First-principles data

r2SCAN meta-GGA run on triclinic KGaBr6 (P1) finished: B_0 = 7 GPa
rVV10 run on TiWS2Se2 (P-3m1), on the lattice of NbWS2Se2 finished: B_0 = 48 GPa
PET-MAD-S 1.6 (machine-learned potential) run on trigonal Sr3Mg2Ag2Sb4 (P-3m1), at the lattice parameters of Sr3Mg2Ag2As4 finished: B_0 = 83 GPa
SevenNet-0 (machine-learned potential) run on rhombohedral CaIn2SnO6 (R-3) finished: B_0 = 92 GPa
PET-OMat-S (machine-learned potential) run on TaPtSi (Cmcm) finished: B_0 = 209 GPa
r2SCAN meta-GGA run on orthorhombic FeCoPtAu5 (Pmm2) finished: B_0 = 164 GPa
PET-OMat-S+D3(BJ) (machine-learned potential) run on cubic silicon tetrafluoride (I-43m) finished: B_0 = 11 GPa
HSE06 hybrid DFT run on tetragonal Y2CoNi (P4/mmm) finished: B_0 = 65 GPa
WC run on cubic ZnFe3S4 (P-43m) (remark: not the ground state; doubtful) finished: B_0 = 85 GPa
DFT (PBEsol) run on trigonal ScAlSi2 (P-3m1), at the lattice parameters of YAlSi2 finished: B_0 = 58 GPa
DFT (PBEsol) run on tetragonal MgPd5Cu2 (I4/mmm) finished: B_0 = 166 GPa
DFT (PBEsol) run on MgZrHg (P4/nmm) finished: B_0 = 71 GPa